Computed values

## gaseous Sn(allyl)2, name: bis(allyl)tin
ωB97M-V//ωB97X-D3(BJ) results
ΔE_relax (cation, neutral geometry → rearranged cation geometry): -0.47 eV